DFT results

DFT-PBEsol gives VZrN2 (P4/mmm) (remark: doubtful) a spin polarization near E_F of 25.59 % and a largest atomic spin magnetic moment of 0.520 μB.

DFT-PBEsol predicts that Ni3Pt3Fe2 (Pmm2) (+0.8% (001) biaxial strain) has a spin polarization near E_F of -54.21 %, a largest atomic spin magnetic moment of 3.079 μB, an energy relative to the unstrained structure of 1.518 meV atom⁻¹ and an average in-plane stress (tensile positive) of 3.014 GPa.